When the reaction [CH3O]* + Ru(EtCp)2 → EtCp* + [CH3O]Ru(EtCp)* (Ru(EtCp)2 = bis(ethylcyclopentadienyl)ruthenium) at a full inhibitor layer of trimethoxy(phenyl)silane (bound by SiPh(OMe)3 → SiC8H11O2* + CH3O*; 1.1 per nm²), less one molecule per cell, on clean (100) surface of TiN (cell footprint 1.78 nm²) is calculated with rev-vdW-DF2//r2SCAN+rVV10 (remark: not checked against measurements), the adsorbed-product state energy with respect to the isolated reactants is 0.65 eV.
We ran scalar-relativistic r2SCAN on an isolated neutral H–Ne atom pair (lowest state identified, spin-unrestricted SCF) and found that its expectation value of S² at a separation of 0.05 Å is 0.75, its expectation value of S² at a separation of 0.07 Å is 0.75, its expectation value of S² at a separation of 0.1 Å is 0.75, its expectation value of S² at a separation of 0.125 Å is 0.75, its expectation value of S² at a separation of 0.15 Å is 0.75 and its expectation value of S² at a separation of 0.2 Å is 0.75.
We ran r²SCAN on Pd7Se2 (P2_1/c) (r²SCAN geometry, b < a < c setting) and found that its ⟨vF⟩ is 2.97 ×10⁵ m/s.
When AlHF(a) → AlH(a) + F(a) on CoAl(110)-Al/Co is calculated with r2SCAN+rVV10//rev-vdW-DF2 (remark: this method puts whole depositions too far uphill; the slab's lower magnetic state isn't used), the ΔrE for separately adsorbed species is 1.51 eV.
When B_C in beta-SiC (3C polytype, charge +1, spin 1, about C3v symmetry, nucleus: C with 4 Si at 1.88 to 1.90 Å, 3.09 Å from the atom with the most spin, mean of 6 alike) is calculated with r2SCAN on HSE06 geometries (remark: the ground state is unsure), the Voronoi atomic spin population ρ is 0.079 electrons.
We ran ωB97M-V/C-PCM//B3LYP-D4 on OH⁻ attack on a Si(OH)3-OSiF3 cluster representing SiO2 with Si–O bond rupture in aqueous medium (3 added explicit waters, c(etchant) = 1 mol/L, associative path instead of the lowest path located) (remark: this method missed its lab check) and found that its Gibbs free energy barrier at 25 °C (largest rise from the reactants or any preceding minimum) is 57.0 kJ/mol.
We ran transition-state theory with Eckart tunneling on ωB97M-V//ωB97X-D3(BJ) (ωB97X-V for some structures) on the gas-phase protolysis Ru(C2H5)Cp(CO)2 + HCl → Ru(C2H5)Cl(CO)2 + CpH (remark: this method missed its lab check on rates; part of the path wasn't followed, so the barrier may be higher; a lower saddle may exist) and found that its log10 of the fraction of collisions leading to reaction at 100 °C (high-pressure limit) is -22.8, its log10 of the fraction of collisions leading to reaction at 200 °C (high-pressure limit) is -18.8, its log10 of the fraction of collisions leading to reaction at 300 °C (high-pressure limit) is -16.2 and its log10 of the fraction of collisions leading to reaction at 400 °C (high-pressure limit) is -14.3.
When an O atom (bonded to 2 In and 2 Zn at 1.95 to 2.30 Å) in a-In-Zn-O (cation ratio In:Zn = 1:5) (pristine structure from quench run 1) is calculated with r²SCAN (remark: such values missed their lab check; a learned potential made the glass), the oxygen-17 quadrupolar coupling C_Q is 2.53 MHz and the EFG asymmetry parameter η is 0.89.
We ran RPBE//rev-vdW-DF2 on the reaction AlH2F* → AlH2* + F* on Ru(0001) and found that its forward barrier Ea,fwd, referenced to the adsorbed reactant is 2.07 eV and its apparent activation barrier, referenced to the gas-phase reactant is -0.85 eV.
We ran scalar-relativistic r2SCAN on an isolated neutral Mg–Hg atom pair (lowest state identified, spin-unrestricted SCF) and found that its expectation value of S² at a separation of 1.2 Å is 2.01, its expectation value of S² at a separation of 1.3 Å is 2.01, its expectation value of S² at a separation of 1.4 Å is 2.01, its expectation value of S² at a separation of 1.5 Å is 2.01, its expectation value of S² at a separation of 1.6 Å is 0.00 and its expectation value of S² at a separation of 1.8 Å is 0.00.
We ran HSE on vanadium on the Si site in beta-Si3N4 (M_tot = 0 μ_B at q = +1, M_tot = 1 μ_B at q = 0) (remark: such energies were too low in their lab check) and found that its Eem for electron capture at q = +1 (vertical, if radiative) is 3.91 eV, its vertical defect-to-conduction-band transition energy, initial charge 0 is 5.33 eV, its classical (Franck-Condon) emission energy for radiative hole capture at charge 0 is 0.44 eV and its vertical photoionisation energy for hole release from charge state +1 is 1.86 eV.
When the reaction PH3(g) → PH2* + H* (dissociative adsorption) at the two atoms of one dimer (bare Si and bare Si) on clean Si(001)-(2×1) surface with one Sn substituted just below the reaction site (cell cross-section 2.36 nm² parallel to the surface) is calculated with r2SCAN+rVV10 (remark: not checked against measurements), the product energy referenced to the separated reactants is -2.35 eV.
We ran LDA on Mg-Hf co-doped wurtzite AlN with 16.7% Mg and 16.7% Hf on the cation sites (no applied stress, one quasirandom Al32Mg8Hf8N48 supercell, lowest-energy route found for polarity inversion of 48 f.u., path unconstrained) (remark: not checked against measurements) and found that its barrier height for polarization switching is 62.0 meV per formula unit.
We ran PBE0-D3(BJ)//ωB97X-D3(BJ) on the gas-phase dissociative ionization e⁻ + TaCl4(OtBu) → TaCl4⁺ + OtBu + 2 e⁻ (remark: not checked against measurements) and found that its thermochemical threshold at 0 K is 11.30 eV.
When NiAl (Pm-3m) (stoichiometric compound) is calculated with PBEsol + transition-state theory with r2SCAN vibrations (remark: the same calculation in r2SCAN missed its lab check on diffusion in compounds; a lower path may exist), the local Arrhenius slope at 300 °C, as an activation energy, of the net-transport (not tracer) diffusivity of Ni is 3.34 eV, the log10 of the mass-transport (non-tracer) diffusion coefficient of Ni in cm²/s at 100 °C is -45.2, the log10 of the mass-transport (non-tracer) diffusion coefficient of Ni in cm²/s at 300 °C is -29.4 and the log10 of the mass-transport (non-tracer) diffusion coefficient of Ni in cm²/s at 400 °C is -25.0.
We ran LAK on r2SCAN geometries on a Ga atom (bonded to 5 O; 3.06 Å from the defect) at interstitial H (charge -1; as a hydroxyl; nearest metals Ga at 2.6 Å, Ga at 2.6 Å, Ga at 2.8 Å, Ga at 2.9 Å and Ga at 3.1 Å) in am-Ga2O3 (remark: such values missed their lab check; a learned potential made the glass; metals trap two of the electrons, and in HSE06 such forms are almost never as stable as charge +1; includes a lasting rearrangement of the glass) and found that its ⁷¹Ga quadrupole coupling constant (C_Q) is -17.2 MHz.